Simulation summary

Calculations on an O atom (bonded to 1 In and 2 Ga; 3.58 Å from the defect) at interstitial H (charge -1; as H on metal; nearest metals Ga at 1.7 Å, Zn at 1.9 Å, Ga at 2.4 Å, Ga at 2.6 Å and Ga at 3.2 Å) in a-InGaZnO4 model prepared by cooling at 3 K/ps with r2SCAN meta-GGA (remark: not checked against measurements; a learned potential made the glass; usually not the lowest form at this charge; without the cell's charged background, about 0.2 eV higher per unit of positive charge; with the core hole its sign may differ) yield an initial-state O 1s core-level binding energy shift relative to the O average in the defect-free film of 0.21 eV and an initial-state ΔBE(O 1s) vs. the same atom without the defect of -0.16 eV.
With r2SCAN meta-GGA, we obtain for a Zn atom (bonded to 5 O; 2.82 Å from the defect) at interstitial H (charge -1; as H on metal; nearest metals Zn at 1.6 Å, In at 2.3 Å, In at 2.5 Å, Zn at 2.8 Å and In at 3.1 Å) in amorphous In-Zn oxide (In:Zn = 1:2) (remark: such values missed their lab check; a learned potential made the glass; the structure isn't a minimum in HSE06; usually not the lowest form at this charge; includes a lasting rearrangement of the glass) a C_Q (e²qQ/h) of ⁶⁷Zn of 13.2 MHz and a η_Q of 0.77.
With TASK, we obtain for V_O near the a-HfO2/1L-WS2 interface (site in the amorphous HfO2 film, 3.2 Å off interface 1, CN = 3 (Hf)) (remark: one site in one model; one charge is only metastable; the same calculation in HSE06 missed its lab check) a (+1/0) charge transition level above the VBM of monolayer WS2 of 2.81 eV.
With RPBE//rev-vdW-DF2, we obtain for the reaction SiHF* → SiH* + F* on Si-terminated Mo5Si3(110) (remark: not checked against measurements) a surface reaction energy ΔE, each adsorbate in its own cell of 0.32 eV.
Calculations on the gas-phase reaction GeMe3(OH) → GeMe2(OH) + Me with a collision-limit estimate on ωB97M(2)//PBE0-D3(BJ) (remark: not checked against measurements) yield a log10 of the upper limit to the high-pressure-limit rate constant (s⁻¹) at 200 °C of -19.0, a log10 of the upper limit to the high-pressure-limit rate constant (s⁻¹) at 300 °C of -12.5 and a log10 of the upper limit to the high-pressure-limit rate constant (s⁻¹) at 400 °C of -7.9.
Calculations on the reaction Al* + 3 F* + pyridine(g) → Al vacancy + AlF3(py)(g) (py = pyridine) at a top Al atom (originally bonded to 4 F and 2 O) on amorphous-phase AlOF (rebuilt surface geometry, in-plane cell area 1.39 nm²) with ωB97M-V//r2SCAN+rVV10 (remark: not checked against measurements; one site of one small amorphous model) yield an overall reaction energy per removed atom of 3.47 eV.
Calculations on the reaction O-H* + Ru(tmm)(CO)3 → O-Ru(CO)3(tmm·H)* (Ru(tmm)(CO)3 = tricarbonyl(trimethylenemethane)ruthenium) at a full inhibitor layer of benzotriazole (bound by benzotriazole + OH* → C6H4N3* + H2O; 2.1 per nm²), less one molecule per cell, on amorphous SiO2 with 4.1 OH per nm² (1.45 nm² cell) with rev-vdW-DF2//r2SCAN+rVV10 (remark: not checked against measurements; one patch of a glass that a learned potential made; the reference layer relaxed to a lower form; the slab has a lower form) yield an energy of the adsorbed products relative to the separated reactants of -0.60 eV.
With B2GP-PLYP-D3(BJ)//ωB97X-D3(BJ), we obtain for gaseous AlI3 (name: aluminium triiodide) a vertical ionization potential of 9.40 eV and an IE_ad of 9.28 eV.